Within r2SCAN, B8 BaO (-0.8% biaxial strain in the (11-20) plane) is found to have an onset of strong absorption (10 per μm) of 4.122 eV, a reflectance at 589 nm of 13.39 %, a refractive index at 589 nm of 2.154, an extinction coefficient at 589 nm of 0.000, a refractive index at 193 nm of 2.279 and an extinction coefficient at 193 nm of 0.930. Experiment gives unstrained BaO (Fm-3m) a refractive index of 1.98 (at 589 nm, made by fusion).
Within r2SCAN, 4H-ZnS (-0.5% biaxial strain in the (11-20) plane) is found to have an onset of strong absorption (10 per μm) of 4.209 eV, a reflectance at 589 nm of 18.12 %, a refractive index at 589 nm of 2.483, an extinction coefficient at 589 nm of 0.000, a refractive index at 193 nm of 2.982 and an extinction coefficient at 193 nm of 1.929. As measured, unstrained ZnS (cubic, F-43m) has a refractive index of 2.35 (at 633 nm, bulk, mean index).
Within LAK, monoclinic In$_3$GaAl$_2$As$_5$P [Cm, monoclinic] is found to have an onset of strong absorption (10 per μm) of 2.373 eV, a reflectance at 589 nm of 31.70 %, a refractive index at 589 nm of 3.556, an extinction coefficient at 589 nm of 0.264, a refractive index at 193 nm of 1.417 and an extinction coefficient at 193 nm of 2.642.
Within HSE06, trigonal ordered Mg$_{0.25}$Cd$_{0.75}$Se$_{0.25}$Te$_{0.75}$ [P3m1, trigonal] (-2.4% biaxial strain in the (0001) plane) is found to have an onset of strong absorption (10 per μm) of 3.292 eV, a reflectance at 589 nm of 20.01 %, a refractive index at 589 nm of 2.615, an extinction coefficient at 589 nm of 0.093, a refractive index at 193 nm of 2.105 and an extinction coefficient at 193 nm of 2.194.
Within HSE06, chalcopyrite MgSiAs$_2$ (+0.75% shear strain between [100] and [001]) is found to have an onset of strong absorption (10 per μm) of 3.014 eV, a reflectance at 589 nm of 27.14 %, a refractive index at 589 nm of 3.175, an extinction coefficient at 589 nm of 0.001, a refractive index at 193 nm of 1.842 and an extinction coefficient at 193 nm of 2.545.
Within HSE06, PbGe2Br6 [C2/m] is found to have an onset of strong absorption (10 per μm) of 3.868 eV, a reflectance at 589 nm of 17.78 %, a refractive index at 589 nm of 2.458, an extinction coefficient at 589 nm of 0.000, a refractive index at 193 nm of 1.895 and an extinction coefficient at 193 nm of 2.406.
Within MS2, HfO2 [Pa-3] (on the lattice of PtO2) is found to have an onset of strong absorption (10 per μm) of 5.414 eV, a reflectance at 589 nm of 15.59 %, a refractive index at 589 nm of 2.305, an extinction coefficient at 589 nm of 0.000, a refractive index at 193 nm of 3.097 and an extinction coefficient at 193 nm of 1.368. Measurements on unstrained HfO2 (phase not stated) find a refractive index of 1.95 (infrared).
Within HSEsol, rhombohedral Sb$_2$S$_3$ [R-3c, rhombohedral] (at 0.5 GPa) is found to have an onset of strong absorption (10 per μm) of 2.359 eV, a reflectance at 589 nm of 34.83 %, a refractive index at 589 nm of 3.878, an extinction coefficient at 589 nm of 0.075, a refractive index at 193 nm of 1.301 and an extinction coefficient at 193 nm of 2.396. In experiments on Sb2S3 (Pnma) at ambient pressure, the refractive index is 3.308 (at 1550 nm, crystalline state, ellipsometry).
Within HSE06, orthorhombic ordered Zn$_{0.75}$Hg$_{0.25}$Se$_{0.5}$Te$_{0.5}$ [Amm2, orthorhombic] (on the lattice of Cd3HgSe2Te2) is found to have an onset of strong absorption (10 per μm) of 2.360 eV, a reflectance at 589 nm of 25.11 %, a refractive index at 589 nm of 2.970, an extinction coefficient at 589 nm of 0.320, a refractive index at 193 nm of 1.797 and an extinction coefficient at 193 nm of 1.552.
Within LDA, tetragonal LiBSe$_2$ [I-42d, tetragonal] (-1.5% uniaxial strain along [001]) is found to have an onset of strong absorption (10 per μm) of 3.718 eV, a reflectance at 589 nm of 23.30 %, a refractive index at 589 nm of 2.866, an extinction coefficient at 589 nm of 0.000, a refractive index at 193 nm of 2.266 and an extinction coefficient at 193 nm of 2.352.
monoclinic Ag$_6$Si$_2$O$_7$ [P2/c, monoclinic] (-1.5% uniaxial strain along [010]) was studied in r2SCAN, where its onset of strong absorption (10 per μm) equals 2.211 eV, its reflectance at 589 nm equals 19.00 %, its refractive index at 589 nm equals 2.460, its extinction coefficient at 589 nm equals 0.420, its refractive index at 193 nm equals 1.887 and its extinction coefficient at 193 nm equals 0.920.
Within MGGAC, Mg5HgS4Se2 [P3m1] is found to have an onset of strong absorption (10 per μm) of 4.222 eV, a reflectance at 589 nm of 13.84 %, a refractive index at 589 nm of 2.184, an extinction coefficient at 589 nm of 0.001, a refractive index at 193 nm of 2.900 and an extinction coefficient at 193 nm of 0.868.
Within LAK, alpha-PbO2-type SnO$_2$ is found to have an onset of strong absorption (10 per μm) of 4.533 eV, a reflectance at 589 nm of 10.61 %, a refractive index at 589 nm of 1.966, an extinction coefficient at 589 nm of 0.000, a refractive index at 193 nm of 2.169 and an extinction coefficient at 193 nm of 0.437. Measurements on SnO2 (P42/mnm) find a refractive index of 1.997 (at 589 nm).
monoclinic BF$_2$ [P2$_1$/c, monoclinic] was studied in r²SCAN+rVV10, where its onset of strong absorption (10 per μm) equals 5.812 eV, its reflectance at 589 nm equals 3.028 %, its refractive index at 589 nm equals 1.421, its extinction coefficient at 589 nm equals 0.000, its refractive index at 193 nm equals 1.266 and its extinction coefficient at 193 nm equals 0.418.
tetragonal Sr$_2$Al$_2$O$_5$ [P4/mmm, tetragonal] was studied in r2SCAN, where its onset of strong absorption (10 per μm) equals 5.024 eV, its reflectance at 589 nm equals 9.468 %, its refractive index at 589 nm equals 1.889, its extinction coefficient at 589 nm equals 0.000, its refractive index at 193 nm equals 2.107 and its extinction coefficient at 193 nm equals 0.200.
trigonal Al$_3$B$_3$N$_3$SbP$_2$ [P31m, trigonal] was studied in HSE06, where its onset of strong absorption (10 per μm) equals 3.344 eV, its reflectance at 589 nm equals 22.81 %, its refractive index at 589 nm equals 2.827, its extinction coefficient at 589 nm equals 0.049, its refractive index at 193 nm equals 2.506 and its extinction coefficient at 193 nm equals 1.638.